Relaxed structures from a DFT study of Se on As's site in Ga7AlAs8 (F-43m)

They can include metastable forms and reference structures, such as a clean host or a free molecule. Learned potentials proposed many of the starting structures, and made any amorphous part.

A periodic cell (Al4As31Ga28Se, charge +1), relaxed in r2SCAN with forces of up to 0.11 eV/Å left:
64
Lattice="0 11.3396 0 -11.3396 0 0 0 0 11.3396" pbc="T T T"
As -7.096 1.42 1.41
As -1.409 1.423 1.414
As -9.918 4.244 1.412
As -4.231 4.282 1.4
As -7.058 7.106 1.403
As -1.407 7.099 1.408
As -9.917 9.929 1.413
As -4.24 9.93 1.406
Ga -2.826 0.003 2.825
Ga -5.587 2.778 2.76
Ga -0.001 2.841 2.835
Ga -8.553 5.746 2.766
Ga -2.815 5.687 2.831
Ga -11.335 8.513 2.826
Ga -5.652 8.524 2.831
Ga -8.498 11.337 2.835
As -9.931 1.407 4.244
Se -7.095 4.243 4.245
As -1.417 4.256 4.246
As -4.256 7.082 4.242
As -7.085 9.921 4.247
As -1.417 9.922 4.246
As -4.244 1.411 4.27
As -9.927 7.093 4.269
Ga -8.565 2.775 5.733
Ga -2.821 2.841 5.669
Al -5.645 5.693 5.691
Ga -0.011 5.669 5.666
Ga -8.5 8.517 5.67
Ga -2.835 8.505 5.666
Ga -5.671 11.328 5.665
Al -0.007 11.331 5.678
As -7.068 1.415 7.094
As -1.415 1.421 7.085
As -4.25 4.247 7.079
As -9.924 4.273 7.094
As -7.093 7.087 7.078
As -1.414 7.094 7.084
As -9.918 9.924 7.085
As -4.245 9.928 7.084
Ga -2.83 0.007 8.504
Ga -5.658 2.841 8.511
Ga 0.001 2.828 8.506
Ga -8.498 5.682 8.512
Ga -2.832 5.678 8.495
Ga -11.332 8.508 8.503
Ga -5.662 8.507 8.493
Ga -8.509 11.338 8.506
As -9.921 1.416 9.925
As -4.255 1.414 9.924
As -7.083 4.256 9.916
As -1.414 4.258 9.912
As -9.926 7.085 9.925
As -4.246 7.095 9.914
As -7.08 9.923 9.913
As -1.412 9.925 9.914
Ga 0 -0.001 11.335
Ga -8.499 2.841 11.323
Ga -2.825 2.83 11.325
Ga -5.664 5.676 11.317
Al -0.002 5.671 11.338
Ga -8.509 8.512 11.327
Ga -2.826 8.512 11.331
Al -5.668 11.336 11.337

A periodic cell (Al4As31Ga28Se, charge +1), relaxed in r2SCAN:
64
Lattice="0 11.3396 0 -11.3396 0 0 0 0 11.3396" pbc="T T T"
Ga -8.505 2.836 0.006
Ga -5.678 5.663 0.009
Al -0.01 5.653 0.005
Al -5.688 11.332 0.005
Ga -11.282 0.06 0.054
Ga -2.896 8.447 0.055
As -7.086 1.421 1.418
As -1.435 1.422 1.422
As -9.92 4.255 1.418
As -4.253 4.25 1.419
As -7.091 7.088 1.419
As -1.407 7.083 1.423
As -9.919 9.906 1.421
As -4.258 9.935 1.423
Ga -8.504 0.01 2.835
Ga -11.331 2.837 2.835
Ga -5.672 2.836 2.836
Ga -8.504 5.668 2.836
Ga -2.845 5.67 2.84
Ga -5.671 8.495 2.84
Ga -0.004 8.506 2.845
Ga -2.835 11.337 2.845
As -7.087 4.253 4.248
As -7.09 9.922 4.25
As -9.927 1.414 4.255
As -4.256 1.415 4.253
As -1.417 4.252 4.251
As -9.925 7.085 4.252
As -4.264 7.077 4.261
As -1.419 9.922 4.251
Ga -5.673 0.002 5.667
Ga -8.503 2.837 5.659
Ga -2.842 2.837 5.665
Ga -11.337 5.67 5.669
Al -5.679 5.661 5.675
Ga -8.504 8.498 5.667
Ga -2.838 8.503 5.652
Al -0.005 11.336 5.659
As -7.085 1.425 7.082
As -1.397 1.428 7.079
As -9.916 4.255 7.082
As -4.251 4.253 7.086
As -7.087 7.088 7.086
As -1.435 7.085 7.084
As -9.914 9.944 7.079
As -4.256 9.906 7.083
Ga -2.89 0.066 8.444
Ga -11.278 8.453 8.446
Ga -8.488 0.003 8.5
Ga -5.667 2.837 8.501
Ga -11.337 2.853 8.501
Ga -8.505 5.675 8.501
Ga -2.835 5.659 8.505
Ga -5.682 8.506 8.505
As -9.919 1.423 9.902
As -4.266 1.412 9.943
As -7.091 4.251 9.92
As -1.419 4.252 9.92
As -9.93 7.075 9.944
As -4.265 7.076 9.91
As -7.089 9.922 9.919
Se -1.427 9.914 9.926
Ga -2.838 2.844 11.333
Ga -8.497 8.504 11.332

A periodic cell (Al8As63Ga56Se, charge +1), relaxed in r2SCAN:
128
Lattice="-11.3396 0 11.3396 0 11.3396 11.3396 -11.3396 11.3396 0" pbc="T T T"
Ga -5.668 5.67 0.007
Ga -8.502 8.503 0
Ga -11.338 11.34 0.002
As -1.415 1.418 1.418
As -4.252 4.25 1.42
As -7.089 7.086 1.419
As -9.921 9.923 1.418
Ga -2.835 0 2.837
Ga -5.674 2.836 2.837
Ga -0.013 2.84 2.839
Ga -8.503 5.666 2.837
Ga -2.841 5.675 2.833
Ga -11.339 8.504 2.837
Ga -5.665 8.497 2.833
Ga -8.499 11.325 2.84
As -9.93 12.749 4.242
As -4.253 1.418 4.25
As -7.085 4.255 4.254
As -1.428 4.252 4.253
As -9.922 7.087 4.251
As -4.254 7.085 4.257
As -12.759 9.92 4.251
As -7.086 9.911 4.254
Ga -5.668 0.007 5.671
Ga -8.502 2.837 5.665
Ga -2.842 2.832 5.675
Ga -11.332 5.67 5.671
Al -5.67 5.668 5.669
Ga -0.016 5.666 5.666
Ga -14.173 8.505 5.676
Ga -8.507 8.497 5.675
Ga -2.836 8.502 5.667
Al -11.347 11.332 5.676
Ga -5.672 11.322 5.667
Ga -8.575 14.104 5.748
As -7.089 1.418 7.086
As -9.92 4.25 7.088
As -4.253 4.257 7.086
As -12.753 7.086 7.085
As -7.082 7.086 7.085
As -1.416 7.088 7.088
As -15.593 9.926 7.086
As -9.923 9.921 7.086
As -4.25 9.922 7.09
As -7.069 12.747 7.1
As -12.758 12.756 7.084
As -9.931 15.609 7.101
Ga -8.502 0 8.504
Ga -11.339 2.837 8.505
Ga -5.665 2.833 8.496
Ga -14.174 5.677 8.505
Ga -8.506 5.675 8.498
Ga -2.836 5.667 8.503
Ga -17.002 8.506 8.506
Ga -11.339 8.506 8.505
Ga -5.672 8.503 8.504
Ga -14.174 11.341 8.506
Ga -8.515 11.33 8.513
Ga -2.833 11.342 8.507
Ga -11.35 14.164 8.513
Ga -5.665 14.18 8.521
Ga -8.497 17.014 8.521
As -9.923 1.416 9.923
As -12.76 4.252 9.919
As -7.086 4.253 9.911
As -15.594 7.086 9.927
As -9.924 7.085 9.922
As -4.251 7.089 9.923
As -18.429 9.92 9.92
As -12.756 9.924 9.921
As -7.082 9.924 9.924
As -1.416 9.922 9.924
As -15.596 12.757 9.921
As -9.922 12.758 9.928
As -4.25 12.755 9.926
As -12.755 15.598 9.924
As -7.087 15.591 9.932
As -9.924 18.428 9.926
Ga -14.174 2.837 11.34
Ga -8.5 2.839 11.324
Al -11.347 5.675 11.332
Ga -5.672 5.666 11.323
Ga -14.173 8.507 11.339
Ga -8.514 8.512 11.33
Al -17.002 11.331 11.331
Ga -11.341 11.338 11.34
Al -5.668 11.341 11.341
Ga -14.166 14.165 11.329
Al -11.337 17.01 11.341
Ga -14.173 19.845 11.343
Ga -8.506 14.173 11.35
As -9.928 4.241 12.75
As -7.069 7.099 12.749
As -18.437 12.749 12.748
As -15.578 15.609 12.749
As -12.758 7.085 12.754
As -15.594 9.921 12.756
As -9.919 9.926 12.76
As -4.25 9.926 12.756
As -12.752 12.759 12.759
As -7.081 12.755 12.754
As -9.922 15.597 12.756
As -12.753 18.428 12.755
Ga -8.574 5.747 14.107
Ga -16.93 14.101 14.103
Ga -11.35 8.512 14.164
Ga -5.664 8.521 14.18
Ga -14.166 11.329 14.164
Ga -8.505 11.351 14.174
Ga -11.328 14.174 14.174
Ga -14.157 17.015 14.181
As -9.932 7.101 15.611
As -12.755 9.924 15.598
As -7.087 9.931 15.591
As -15.578 12.747 15.611
As -9.924 12.755 15.598
Se -18.427 15.59 15.59
As -12.748 15.592 15.592
As -15.595 18.424 15.586
Ga -8.498 8.522 17.015
Al -11.337 11.341 17.011
Ga -14.157 14.181 17.015
Al -16.982 17.037 17.037
As -9.924 9.925 18.43
As -12.754 12.754 18.429
As -15.594 15.585 18.425
As -18.433 18.425 18.425
Ga -22.676 19.845 19.845

A periodic cell (Al4As31Ga28Se, charge +1), relaxed in HSE06:
64
Lattice="0 11.3396 0 -11.3396 0 0 0 0 11.3396" pbc="T T T"
As -7.096 1.42 1.41
As -1.409 1.423 1.414
As -9.918 4.244 1.412
As -4.231 4.282 1.4
As -7.058 7.106 1.403
As -1.407 7.099 1.408
As -9.917 9.929 1.413
As -4.24 9.93 1.406
Ga -2.826 0.003 2.825
Ga -5.587 2.778 2.76
Ga -0.001 2.841 2.835
Ga -8.553 5.746 2.766
Ga -2.815 5.687 2.831
Ga -11.335 8.513 2.826
Ga -5.652 8.524 2.831
Ga -8.498 11.337 2.835
As -9.931 1.407 4.244
Se -7.095 4.243 4.245
As -1.417 4.256 4.246
As -4.256 7.082 4.242
As -7.085 9.921 4.247
As -1.417 9.922 4.246
As -4.244 1.411 4.27
As -9.927 7.093 4.269
Ga -8.565 2.775 5.733
Ga -2.821 2.841 5.669
Al -5.645 5.693 5.691
Ga -0.011 5.669 5.666
Ga -8.5 8.517 5.67
Ga -2.835 8.505 5.666
Ga -5.671 11.328 5.665
Al -0.007 11.331 5.678
As -7.068 1.415 7.094
As -1.415 1.421 7.085
As -4.25 4.247 7.079
As -9.924 4.273 7.094
As -7.093 7.087 7.078
As -1.414 7.094 7.084
As -9.918 9.924 7.085
As -4.245 9.928 7.084
Ga -2.83 0.007 8.504
Ga -5.658 2.841 8.511
Ga 0.001 2.828 8.506
Ga -8.498 5.682 8.512
Ga -2.832 5.678 8.495
Ga -11.332 8.508 8.503
Ga -5.662 8.507 8.493
Ga -8.509 11.338 8.506
As -9.921 1.416 9.925
As -4.255 1.414 9.924
As -7.083 4.256 9.916
As -1.414 4.258 9.912
As -9.926 7.085 9.925
As -4.246 7.095 9.914
As -7.08 9.923 9.913
As -1.412 9.925 9.914
Ga 0 -0.001 11.335
Ga -8.499 2.841 11.323
Ga -2.825 2.83 11.325
Ga -5.664 5.676 11.317
Al -0.002 5.671 11.338
Ga -8.509 8.512 11.327
Ga -2.826 8.512 11.331
Al -5.668 11.336 11.337

A periodic cell (Al4As31Ga28Se, net moment 1 μB), relaxed in HSE06:
64
Lattice="0 11.3396 0 -11.3396 0 0 0 0 11.3396" pbc="T T T"
As -7.094 1.421 1.406
As -1.408 1.422 1.411
As -9.918 4.246 1.407
As -4.232 4.281 1.399
As -7.058 7.107 1.4
As -1.407 7.098 1.407
As -9.916 9.93 1.411
As -4.241 9.93 1.406
Ga -5.593 2.778 2.771
Ga -0.004 2.837 2.833
Ga -8.559 5.743 2.774
Ga -2.821 5.682 2.831
Ga -5.656 8.517 2.832
Ga -0.001 8.512 2.83
Ga -8.502 11.334 2.833
Ga -2.827 11.338 2.83
As -9.927 1.411 4.239
As -1.411 4.261 4.242
As -4.256 7.082 4.242
As -7.079 9.927 4.242
As -1.417 9.924 4.247
As -4.235 1.415 4.264
Se -7.092 4.245 4.25
As -9.923 7.104 4.264
Ga -8.571 2.767 5.743
Ga -2.818 2.842 5.668
Al -5.65 5.688 5.691
Ga -0.009 5.672 5.667
Ga -8.497 8.52 5.668
Ga -2.84 8.5 5.672
Ga -5.667 11.329 5.666
Al -0.006 11.332 5.674
As -7.063 1.414 7.092
As -1.411 1.422 7.082
As -4.249 4.249 7.076
As -9.924 4.275 7.092
As -7.09 7.088 7.075
As -1.413 7.094 7.082
As -9.918 9.928 7.083
As -4.244 9.928 7.083
Ga -2.832 0.004 8.504
Ga -5.659 2.837 8.511
Ga -0.002 2.83 8.509
Ga -8.503 5.68 8.512
Ga -2.835 5.673 8.499
Ga -11.335 8.505 8.502
Ga -5.667 8.505 8.499
Ga -8.508 11.336 8.509
As -9.916 1.422 9.92
As -4.252 1.414 9.922
As -7.078 4.261 9.909
As -1.413 4.26 9.915
As -9.925 7.087 9.923
As -4.243 7.098 9.911
As -7.079 9.926 9.916
As -1.409 9.928 9.911
Ga -11.338 0.001 11.336
Ga -8.497 2.843 11.322
Ga -2.83 2.825 11.333
Ga -5.665 5.675 11.321
Al -0.003 5.67 11.337
Ga -8.512 8.508 11.333
Ga -2.827 8.511 11.331
Al -5.668 11.336 11.338

A periodic cell (Al4As31Ga28Se, charge +1), relaxed in DD-RSH-CAM:
64
Lattice="0 11.3396 0 -11.3396 0 0 0 0 11.3396" pbc="T T T"
As -7.091 1.414 1.405
As -1.409 1.423 1.414
As -9.924 4.249 1.407
As -4.231 4.282 1.4
As -7.057 7.106 1.402
As -1.402 7.093 1.403
As -9.916 9.93 1.413
As -4.247 9.934 1.402
Ga -2.826 0.002 2.825
Ga -5.588 2.778 2.76
Ga -0.001 2.84 2.836
Ga -8.553 5.745 2.766
Ga -2.816 5.687 2.832
Ga -11.336 8.513 2.826
Ga -5.652 8.523 2.832
Ga -8.499 11.337 2.836
As -9.934 1.404 4.248
As -1.417 4.257 4.246
As -4.26 7.079 4.246
As -7.084 9.922 4.247
As -4.242 1.412 4.268
Se -7.09 4.248 4.251
As -9.926 7.095 4.267
As -1.413 9.927 4.253
Ga -8.566 2.774 5.733
Ga -2.821 2.841 5.67
Al -5.645 5.694 5.691
Ga -0.011 5.669 5.666
Ga -8.499 8.518 5.67
Ga -2.836 8.505 5.667
Ga -5.671 11.328 5.665
Al -0.007 11.332 5.678
As -7.067 1.414 7.093
As -1.41 1.415 7.08
As -9.925 4.273 7.094
As -4.256 4.252 7.074
As -7.088 7.082 7.073
As -1.413 7.094 7.083
As -9.924 9.929 7.08
As -4.245 9.928 7.084
Ga -2.831 0.007 8.505
Ga -5.659 2.841 8.511
Ga 0 2.829 8.505
Ga -8.499 5.681 8.513
Ga -2.832 5.677 8.495
Ga -11.332 8.507 8.503
Ga -5.663 8.507 8.493
Ga -8.509 11.337 8.506
As -9.92 1.417 9.924
As -4.259 1.411 9.927
As -7.082 4.257 9.916
As -1.409 4.262 9.919
As -9.929 7.082 9.928
As -4.244 7.097 9.913
As -7.076 9.928 9.919
As -1.411 9.926 9.914
Ga 0 -0.001 11.336
Ga -8.499 2.841 11.325
Ga -2.826 2.829 11.326
Ga -5.664 5.676 11.317
Al -0.001 5.672 11.337
Ga -8.509 8.512 11.328
Ga -2.826 8.512 11.332
Al -5.667 11.337 11.336

A periodic cell (Al4As31Ga28Se, net moment 1 μB), relaxed in DD-RSH-CAM:
64
Lattice="0 11.3396 0 -11.3396 0 0 0 0 11.3396" pbc="T T T"
Ga -11.333 0.004 0
As -7.086 1.416 1.402
As -1.413 1.422 1.411
As -9.922 4.251 1.401
As -4.24 4.274 1.405
As -7.065 7.098 1.405
As -1.404 7.093 1.405
As -9.917 9.925 1.413
As -4.246 9.937 1.405
Ga -5.602 2.778 2.781
Ga -0.002 2.836 2.827
Ga -8.561 5.736 2.782
Ga -2.824 5.682 2.829
Ga -5.657 8.514 2.827
Ga -0.004 8.514 2.834
Ga -8.502 11.337 2.828
Ga -2.823 11.335 2.834
As -9.928 1.411 4.243
As -1.41 4.26 4.24
As -4.264 7.076 4.247
As -7.077 9.929 4.24
As -4.232 1.416 4.258
Se -7.085 4.255 4.262
As -9.922 7.106 4.259
As -1.41 9.927 4.258
Ga -8.569 2.77 5.742
Ga -2.817 2.842 5.665
Al -5.651 5.688 5.697
Ga -0.006 5.677 5.663
Ga -8.497 8.522 5.665
Ga -2.841 8.497 5.672
Ga -5.662 11.334 5.663
Al -0.004 11.335 5.674
As -7.063 1.416 7.087
As -1.406 1.418 7.08
As -9.923 4.276 7.086
As -4.253 4.252 7.072
As -7.087 7.087 7.072
As -1.414 7.091 7.081
As -9.92 9.932 7.08
As -4.248 9.923 7.079
Ga -8.505 0 8.508
Ga -2.836 0.004 8.499
Ga -5.657 2.835 8.51
Ga 0 2.834 8.507
Ga -8.503 5.682 8.509
Ga -2.833 5.67 8.5
Ga -11.335 8.504 8.501
Ga -5.667 8.505 8.501
As -9.916 1.424 9.916
As -4.255 1.41 9.929
As -7.077 4.262 9.911
As -1.409 4.261 9.918
As -9.928 7.083 9.928
As -4.242 7.096 9.909
As -7.08 9.928 9.918
As -1.408 9.932 9.914
Ga -8.495 2.842 11.321
Ga -2.832 2.829 11.336
Ga -5.662 5.677 11.323
Al -0.006 5.668 11.336
Ga -8.511 8.505 11.336
Ga -2.828 8.512 11.33
Al -5.672 11.332 11.335
